Simulation summary

- Ca2CuO3 in Immm: HSE electronic DOS in a window of about ±0.2 eV centered on the Fermi energy 0.086 states/eV per atom
- Pt2TiSe6 in P-3m1, 2 GPa: r2SCAN+D3(BJ) electronic DOS in a window of about ±0.2 eV centered on the Fermi energy 0.222 states/eV per atom
- MoAs in P63/mmc: GGA-PBEsol electronic DOS in a window of about ±0.2 eV centered on the Fermi energy 0.482 states/eV per atom
- AgScO2 in R-3m: GGA-PBEsol electronic DOS in a window of about ±0.2 eV centered on the Fermi energy 0.899 states/eV per atom, mean Fermi velocity ⟨vF⟩ 1.842 10⁵ m/s
- OsBaO3 in Pm-3m, 4 GPa: HSE electronic DOS in a window of about ±0.2 eV centered on the Fermi energy 0.649 states/eV per atom
- InAuTi4C2 in P-6m2: MS2 (remark: doubtful: the average over energy may be far from the value at the Fermi level itself, and can even change the other way) electronic DOS in a window of about ±0.2 eV centered on the Fermi energy 0.656 states/eV per atom
- Mo3N in P6322: r2SCAN+SOC electronic DOS in a window of about ±0.2 eV centered on the Fermi energy 0.648 states/eV per atom
- In3SbSe2 in I4/mmm, +0.8% [110] uniaxial strain: HSE electronic DOS in a window of about ±0.2 eV centered on the Fermi energy 0.269 states/eV per atom, strain energy per atom 0.235 meV/atom, applied uniaxial stress (σ > 0 for tension) 0.579 GPa